DFT results

At the r2SCAN+D3(BJ) level, monoclinic LuLaCl2Br4 [#5] shows a heat of formation of -2.5 eV atom⁻¹.